{"formula": "amorphous Ga-Zn mixed oxide with a molar Ga-to-Zn ratio of 2:1", "case": "Ga atom (bonded to 4 O; 3.05 Å from the defect) at interstitial H (charge +1; as a hydroxyl; nearest metals Ga at 2.3 Å, Zn at 2.6 Å, Zn at 2.6 Å, Ga at 3.1 Å and Zn at 3.1 Å)", "xc": "r²SCAN", "remark": "such values missed their lab check; a learned potential made the glass", "C_Q(⁷¹Ga) [MHz]": 11.8, "EFG asymmetry parameter η": 0.80}
{"formula": "ordered Hf0.5Zr0.5O2", "sg": "Pc", "case": "pair made of a C dopant on an O site and a Ta dopant on a Hf site, polar orthorhombic phase, Hf and Zr in alternate (001) planes, charge 0, spin 1/2, on the O site with 2 Hf and 1 Zr at a mean 2.11 Å, about C1 symmetry, nucleus: Ta with 1 C at 1.97 Å and 6 O at 2.04 to 2.26 Å, part of the defect, 1.97 Å from the atom with the most spin", "xc": "HSE", "remark": "transition-metal guests' couplings missed their lab check; this charge is never the stable one; much of the isotropic part may be the PAW potential's error; the PAW potential made test molecules' isotropic parts too large; the orbital term is left out, and may be large; the isotropic part lacks core polarization; in a test radical the isotropic part was over 25% off the all-electron value", "isotropic hyperfine coupling constant of ¹⁸¹Ta [MHz]": -77.2}
{"formula": "wurtzite aluminium nitride", "case": "pair made of a Ca dopant on an Al site and a vacant Al site, total magnetic moment 0 μB for q = 0 and 1 μB for q = -1", "xc": "HSE", "remark": "a lower electronic state was found; such values missed their lab check", "0 K emission peak width (FWHM) for capture of a CBM electron by the 0 charge state [eV]": 0.64, "full width at half maximum of the emission band at 0 K for hole capture at charge -1 [eV]": 0.56}
{"formula": "4H-SiC", "sg": "P63mc", "case": "Pd on Si's site, 4H polytype, charge -2, spin 1, on the hexagonal site of Si, about C3v symmetry, nucleus: Si with 4 C at 1.81 to 1.91 Å, 3.1 Å from the atom with the most spin, mean of 3 alike", "xc": "DD-PBE0 on HSE06 geometries", "remark": "the ground state is unsure", "Voronoi spin population of the atom [electrons]": 0.005}
{"formula": "the reaction SiH2Cl2* → SiHCl2* + H* on Co/Si-terminated CoSi(100) precovered with 3.4 CO per nm²", "case": "1.17 nm² cell", "xc": "optB88-vdW//rev-vdW-DF2", "remark": "not checked against measurements", "ΔE_rxn (species adsorbed separately) [eV]": 0.21}
{"formula": "SiH2Cl2 on Ru/Si-terminated CsCl-type RuSi(110) precovered with 7.2 Cl atoms per square nanometre", "case": "A = 0.97 nm²", "xc": "optB88-vdW//rev-vdW-DF2", "remark": "the same calculation in rev-vdW-DF2 missed its lab check on clean surfaces; the layer rearranges into a higher form than its reference, and a lower one may exist", "ΔE_ads (negative for stable adsorption) [eV]": -0.46}
{"formula": "zircon-type hafnium orthosilicate", "case": "pair made of a P dopant on a Si site and a Ti dopant on a Hf site, charge -3, spin 1, about C1 symmetry, nucleus: Si with 4 O at 1.65 to 1.74 Å and 1 P at 2.33 Å, 3.53 Å from the atom with the most spin", "xc": "PBEsol on HSE06 geometries", "remark": "the isotropic part lacks core polarization", "²⁹Si Fermi contact term [MHz]": -7.68, "²⁹Si anisotropic HFCC A_aniso (A∥ = A_iso + 2A_aniso) [MHz]": -0.27}
{"formula": "titanium disilicide", "sg": "Cmcm", "case": "Os interstitial", "xc": "optB86b-vdW on r2SCAN geometries", "remark": "not checked against measurements", "heat of solution of Os from bulk osmium [eV]": 1.69}
{"formula": "wurtzite zinc(II) oxide", "case": "Ru dopant on a Zn site, μ_tot(q = +2) = 0 μB, μ_tot(q = +1) = 1 μB, q = +1 in a metastable atomic configuration", "xc": "HISS", "remark": "a lower electronic state was found; such values missed their lab check", "structural relaxation energy of the q = +2 state from the atomic positions of the q = +1 state [eV]": 1.26, "HR factor, q = +2, starting at the q = +1 geometry": 29, "effective phonon energy ħΩ in charge state +2, along the +2/+1 configuration coordinate [meV]": 41, "structural relaxation energy of the q = +1 state from the atomic positions of the q = +2 state [eV]": 1.33, "HR factor, q = +1, starting at the q = +2 geometry": 32, "effective phonon energy ħΩ in charge state +1, along the +2/+1 configuration coordinate [meV]": 39}
{"formula": "oxidative reaction of H2SO5 with the Si–H bond of the silicon model cluster SiH2(SiH3)–H in aqueous medium", "case": "one-step oxidation mechanism, with 3 additional explicit waters, etchant as a preformed complex at 1 M", "xc": "r2SCAN-D4/SMD//B3LYP-D4", "remark": "this method missed its lab check; the change with temperature is unreliable; B3LYP-D4 and ωB97M-V disagree, so the saddle may be misplaced", "log10 of the reaction rate per bond in 1/s from the Eyring equation at 80 °C with the preassociated etchant complex at 1 M": 0.3, "log10 of the reaction rate per bond in 1/s from the Eyring equation at 130 °C with the preassociated etchant complex at 1 M": 1.0}
{"formula": "palladium", "sg": "Fm-3m", "case": "bound vacancy–bromine pair, Br coordination: 12 Pd, incl. E_f(vacancy), Br source: HBr, H2 released", "xc": "RPBE on rescaled r2SCAN geometries", "remark": "not checked against measurements; run without spin, though r2SCAN would give the crystal moments", "energy of solution ΔE_sol (ZPE not included) [eV]": 1.92, "E_sol incl. r2SCAN ZPE [eV]": 1.90}
{"formula": "(Na, Ga)-codoped w-ZnO with Na on 16.7% and Ga on 16.7% of cation sites", "case": "fully relaxed, one Zn32Na8Ga8O48 SQS, lowest unconstrained polarization switching pathway found for 48 f.u.", "xc": "GGA-PBEsol", "remark": "not checked against measurements", "polarisation switching barrier [meV per formula unit]": 40.4}
{"formula": "oxygen outdiffusion at the ruthenium (10-11) surface", "case": "initial state: most stable site 2.15–4.3 Å deep, final state: most stable subsurface site down to 2.15 Å, moving atom: the most weakly adsorbed of 7 O per cell (10.6 nm⁻²), others remain adsorbed", "xc": "r2SCAN+rVV10 on rescaled rev-vdW-DF2 geometries", "remark": "not checked against measurements", "overall electronic energy barrier (w/o ZPVE) [eV]": 1.58}
{"formula": "hafnium diboride", "sg": "P6/mmm", "case": "V_Hf–N complex, N neighboring 2 B, incl. Hf vacancy formation, μ_N from N2(g), μ_Hf from pure Hf", "xc": "r²SCAN", "remark": "not checked against measurements", "energy of solution ΔE_sol (ZPE not included) [eV]": 7.34, "ZPE-corrected solution energy [eV]": 7.37}
{"formula": "GaAs (F-43m) with Ti on 3.12% of the Ga sites (6.9×10²⁰ cm⁻³)", "case": "periodic array of neutral dopants, at the undoped r2SCAN lattice, site symmetry -42m, no spin-orbit coupling", "xc": "TASK on r2SCAN geometries", "remark": "not checked against measurements; another form is close in energy, and other methods may prefer it", "mean energy of the minority-spin Ti d level in the conduction band relative to the VBM [eV]": 2.47, "onset of the minority-spin Ti d-derived conduction-band states above the VBM [eV]": 1.95, "top of the minority-spin Ti d level in the conduction band above the valence band edge [eV]": 2.87, "occupancy of the minority-spin Ti d level in the conduction band [%]": 0.0, "share on Ti of the minority-spin Ti d level in the conduction band [%]": 51}
{"formula": "AB-type Ni-on-Ni(111) thermal ALD (A = Ni(acac)2, B = N2H4)", "case": "doses: 10 Pa for 2 s then 100 Pa for 10 s, with 5 s purges, acac: acetylacetonate", "xc": "a mean-field microkinetic model on r2SCAN+rVV10//rev-vdW-DF2 (worse than guessing on published processes)", "remark": "this model missed its lab check; the model has no sink for the precursor's carbon, so any that stays limits growth; no sign that the precursor is stable; saturation is unsure, as dense layers rebuild the surface", "highest temperature of the ALD window, scanned from 50 to 400 °C [°C]": 400}
{"formula": "MgZnO2 (Pmc21) with W on 3.12% of the Mg sites (6.6×10²⁰ cm⁻³)", "case": "ordered alloy, periodic array of neutral dopants, at the undoped r2SCAN lattice, site symmetry m, no spin-orbit coupling", "xc": "LAK on r2SCAN geometries", "remark": "not checked against measurements; another form is close in energy, and other methods may prefer it", "impurity scattering potential for electrons (rms matrix element times cell volume) at q = 0.56 Å⁻¹ and 0.78 eV from the conduction band edge [eV Å³]": 110}
{"formula": "(OH + H)/Si(100)-(2×1) (one pair per dimer, all OH on one side of the row)", "case": "C atom (in C3HCoNO4; bonded to O and Co; one of 3 alike) of reacted Co(CO)3(NO) (turned into C3HCoNO4 (with H from the slab, on Si)), adsorbed at an areal density of 0.85/nm²", "xc": "r2SCAN on r2SCAN+rVV10 geometries", "remark": "the surface is metastable, as it has a lower form; other products may be lower", "Bader charge on C in the ground state [e]": 1.02, "spread of the C 1s initial-state shifts across like atoms (highest minus lowest) [eV]": 0.12}
{"formula": "t-HfO2 (P42/nmc) doped with N and H at 3.12% and 3.12% of the anion positions, respectively", "case": "supercell of Hf32O60N2H2, σ_ij = 0 for all components", "xc": "LDA", "remark": "the same calculation in r2SCAN+rVV10 missed its lab check; linear only in small fields; functionals disagree widely", "⟨ε^S⟩, static relative permittivity": 54.0, "smallest principal static relative permittivity, strain-clamped": 19.6, "intermediate principal static κ at fixed strain": 69.0, "largest principal static dielectric constant at fixed strain": 73.2}
{"formula": "fluorinated monoclinic HfO2(-111) with 18.3 × 10¹⁴ F atoms/cm²", "case": "one impact of a neutral 25 eV Ar atom, incident at 55° from the normal, on a line that passes 1.61 Å from F 1.2 Å above the top and 1.79 Å from F 0.3 Å above the top, slab at 0 K", "xc": "PBEsol on r2SCAN geometries", "remark": "not checked against measurements; one trajectory, not a mean; too near zero to tell its sign", "lasting change in total energy on going from the undisturbed target and free incident particle to the relaxed target plus any departed particles at rest [eV]": 0.00}
{"formula": "(Be, Hf)-codoped w-GaN with Be on 4.17% and Hf on 4.17% of cation sites", "case": "zero external stress, random alloy modelled by one Ga44Be2Hf2N48 SQS", "xc": "LDA", "remark": "the same calculation in HSE06 missed its lab check", "calculated energy gap (counting any defect levels) [eV]": 2.18}
{"formula": "zinc-blende InP", "sg": "F-43m", "case": "O on P's site next to O on P's site, charge +1, spin 1/2, about Cs symmetry, nucleus: In with 1 O at 2.43 Å and 2 P at 2.62 Å, with the most spin", "xc": "HSE", "remark": "this charge is never the stable one; the isotropic part lacks core polarization", "isotropic part of the ¹¹⁵In hyperfine interaction [MHz]": 4359, "¹¹⁵In dipolar hyperfine coupling T (A∥ = A_iso + 2T) [MHz]": 80.8}
{"formula": "chlorinated rutile TiO2(110), with 2.6 terminal Cl and 2.6 bridging Cl per nm²", "case": "surface Cl atom (bonded to Cl and Ti; 0.1 Å above the adsorbate-free surface's top heavy atom) beside reacted F2 (split into 2 × F (on Ti)), adsorbed at an areal density of 0.87/nm²", "xc": "r2SCAN+rVV10", "remark": "other products may be lower", "bonded Cl–Cl distance [Å]": 2.11, "bond length d(Cl-Ti) [Å]": 2.76}
{"formula": "gas-phase abstraction reaction of SiH3N(CH3)2 with CF3 to give SiH3N(CH2)(CH3) and CHF3", "xc": "ωB97X-D3(BJ)", "ΔS‡ (298 K, 1 bar, doublet path, vs. separated reactants) [J/(mol K)]": -145.2, "ZPE(TS) − ΣZPE(isolated reactants) for the doublet path [kJ mol⁻¹]": -10.7}